r²SCAN run on Ba2FeWO8 (space group I-4), neutral O vacancy, O-rich finished: formation enthalpy = 1.58 eV
r²SCAN+U+rVV10 run on Ni(HNO3)(NO3)2 (space group Cc) finished: volume = 11.5 Å³ per atom